With HSE, we obtain for β-YbBO₃ (remark: 4f levels left out) a calculated width of the largest electronic gap close to EF of 7.230 eV and a calculated energy gap between occupied and unoccupied states of 7.230 eV.
With r²SCAN, we obtain for a neutral germanium-on-gold antisite defect (next to 6 Sb) in Au₄GeSb₃ (Pm3̄m) (32-atom supercell, referenced to the pure elements) (remark: doubtful) a formation energy of 0.32 eV.